crystal; symmetry; case; theory; remark; substitution energy E_sub [eV]
Zr₂CN; R3̄m, No. 166; substitutional O impurity at the N site, 1 in 7; DFT-PBEsol; -; -1.85
ThRu2Ge2; I4/mmm; As substituting for Ge, 1 in 10; r2SCAN+rVV10; doubtful: it includes the strain energy of another functional's geometry; -0.33
SnPtS2Se2; Pm; P substituting for Se (next to 1 Pt and 2 Sn), 1 in 8; PBE+D3(BJ); -; 1.24
SnS₂; I4₁/amd, No. 141; substitutional Sb impurity at the Sn site, 1 in 8; PW91; doubtful: it includes the strain energy of another functional's geometry; 0.92
ordered CuIn₀.₂₅Ga₀.₇₅O₂; P2/m, No. 10; substitutional Si impurity at the Ga site (site 1 of 3), 1 in 6; PET-OMAD-S+D3(BJ) (machine-learned potential); -; -0.94
Ga₂RuLi; Fm3̄m, No. 225; substitutional Ag impurity at the Li site, 1 in 8; DFT (LDA); doubtful: it includes the strain energy of another functional's geometry; 1.10
beta-PbF₂; -; substitutional Ba impurity at the Pb site, 1 in 8; DFT-PBEsol; -; -4.58
PbFCl-type BaFI; -; substitutional S impurity at the I site, 1 in 8; SevenNet-l3i5+D3(BJ) (machine-learned potential); -; 2.00